Calculated properties

thermal ALD cycle Ni(CO)₄ → purge → AlH(CH₃)₂ → purge for Ni₂Al₃ on the Al-terminated (101̄1) surface of Ni₂Al₃, doses: 10 Pa for 2 s then 100 Pa for 10 s, with 5 s purges / a mean-field microkinetic model on r2SCAN+rVV10//rev-vdW-DF2 (worse than guessing on published processes) (remark: this model missed its lab check; growth from the precursor alone may be false; the model has no sink for the precursor's carbon, so any that stays limits growth; the cycles deposit an excess of the co-reactant's metal, with solid Al2O3 favoured; the co-reactant alone keeps depositing its own metal; the precursor alone deposits more if its residues can form a compound) / net Al growth per cycle (400 °C): 1.9e+06 atoms/nm² / net Ni growth per cycle (400 °C): 0.0053 atoms/nm²
thermal ALD of CuAl on Al/Cu-terminated η2-CuAl(001) (axes b < c < a) from [Cu(Me-amd)]2, then AlCl3, then H2, doses: 10 Pa for 2 s then 100 Pa for 10 s then 100 Pa for 10 s, with 5 s purges, Me-amd: N,N'-dimethylacetamidinate / a mean-field microkinetic model on rev-vdW-DF2 (worse than guessing on published processes) (remark: this model missed its lab check; growth from the precursor alone may be false; the precursor already loosens a ligand as it lands; the model has no sink for the precursor's carbon, so any that stays limits growth; saturation is unsure, as dense layers rebuild the surface; no growth of CuAl, with solid C favoured; that may be false, as this functional puts deposition too far uphill; a gap in growth may be false, as a full layer can jam in the model) / net Al growth per cycle (300 °C): 0.00 atoms/nm² / net Cu growth per cycle (300 °C): 0.092 atoms/nm²
thermal ALD of NiAl on Al/Ni-terminated NiAl(110) from Ni(dmap)2, then Al(CH3)2Cl, then H2, doses: 10 Pa for 2 s then 100 Pa for 10 s then 100 Pa for 10 s, with 5 s purges, dmap: 1-dimethylamino-2-propoxide / a mean-field microkinetic model on optB88-vdW//rev-vdW-DF2 (worse than guessing on published processes) (remark: this model missed its lab check; growth from the precursor alone may be false; the model has no sink for the precursor's carbon, so any that stays limits growth; self-limited growth, off the film's composition, with solid Al2O3 favoured; growth that counts as self-limited may still rise with the dose) / net Al growth per cycle (400 °C): 18 atoms/nm² / net Ni growth per cycle (400 °C): 12 atoms/nm²